1. WMnFeAl intermetallic (F-43m, cubic), (110) slab, 6.2 Å thick: DFT-HSE06 (remark: doubtful) work function 4.87 eV
2. Fe7Co intermetallic (I4/mmm, tetragonal): DFT-PBEsol near-Fermi-level density of states (DOS, window half-width ≈ 0.4 eV) 0.872 states/eV per atom, electron spin polarization in an energy window around E_F 22.36 %, max. atomic spin moment m_s 2.395 Bohr magnetons